Calculated properties

compound  system  method  remark  atomic moment of zirconium by Hirshfeld analysis [μ_B]  total spin magnetic moment [μ_B]
single Zr atom on unsupported single-vacancy (SV) graphene, one C removed and the 3 vacancy-edge atoms exchanged for N  at the energy maximum along the penetration reaction coordinate  r2SCAN+rVV10  the spin state depends on the k-mesh  0.70  0.99